First-principles data

[transition-state theory on HSE06-D3(BJ)//r2SCAN+rVV10] Si(100)-(2×1), with one H on each dimer atom, carrying the product of Si-H* + Ru(dmpd)2 → Si-Ru(dmpd)* + Hdmpd (with further changes of bonds), reaction RuH(dmpd)* + H2 → RuH2* + Hdmpd, 1.18 nm² cell, gas at 10 Pa (remark: not checked against measurements; a higher saddle may lie on the way; includes a rearrangement of the surface; other bonds change too; the precursor's own reaction is doubtful; the product can fall back, so it assumes a further step that takes 1 s): log10 of the net rate per site in s⁻¹, ignoring competing reactions (150 °C) = -10.1, log10 of the net rate per site in s⁻¹, ignoring competing reactions (250 °C) = -6.5, log10 of the net rate per site in s⁻¹, ignoring competing reactions (350 °C) = -4.4, log10 of the net rate per site in s⁻¹, ignoring competing reactions (450 °C) = -3.0